crystal	symmetry	case	measured	method	remark	result
trigonal Y₂HfN₃	#164	-	-	r²SCAN+SOC	-	density of states within about 0.2 eV of the Fermi energy 0.177 states/eV per atom
trigonal Fr₂HfF₆	#164	-	-	PBEsol	-	elastic modulus C33 26.76 GPa; elastic modulus C44 10.31 GPa; Poisson's ratio (Voigt–Reuss–Hill average) 0.306; polycrystalline P-wave velocity 2.278 km/s; S-wave velocity of the polycrystalline material 1.204 km/s; ΘD (elastic) 146.6 K
Cd4Bi	P-3m1	-	-	r2SCAN	-	density of states within about 0.2 eV of the Fermi energy 0.373 states/eV per atom
cubic TiZr₂V	#216	-	-	LDA	-	magnetic moment per atom 0.34 μB per atom
Na5CuSbAs	R3m	-	-	PBEsol	doubtful	orientationally averaged electronic relative permittivity εr,∞ 9.398; n∞ (orientational average) 3.066
orthorhombic ordered Zr₀.₅Ti₀.₅GeO₄	#71	-	-	DD-RSH-CAM+SOC	-	theoretical bandgap 4.32 eV
ZnGa3Ge4	Imm2	-	-	LDA	-	density of states within about 0.2 eV of the Fermi energy 0.383 states/eV per atom
rhombohedral ordered In₀.₅Al₀.₅N	#160	ε_biax = +3% in the (101̄0) plane, all other strains zero	In0.5Al0.5N (alloy, wurtzite, P63mc): optical gap = 2.56 eV (film, sputtered on sapphire, degenerate n-type 10^20-10^21 cm-3, Burstein-Moss shifted)	B3PW91	-	theoretical bandgap 1.91 eV
rhombohedral LaPd₂Al	#166	-	-	r2SCAN	-	phonon-limited basal-plane resistivity at 300 K 13.32 μΩ cm; e-ph resistivity at 300 K (I ∥ c) 33.36 μΩ cm; λep 0.381; electronic MFP λe (T = 300 K) 7.797 nm
orthorhombic IrInS	#31	-	-	MS2	-	effective mass of electrons 0.52 m0
orthorhombic La₂YHf	#47	-	-	HSE06	-	theoretical bandgap 0.00 eV
orthorhombic Na₂LiTlI₄	#65	(010) in-plane biaxial strain of -1%	-	LDA	-	lowest zone-centre optic mode frequency (negative when imaginary) 33.21 cm^-1; orientationally averaged electronic relative permittivity εr,∞ 4.744; n∞ (orientational average) 2.178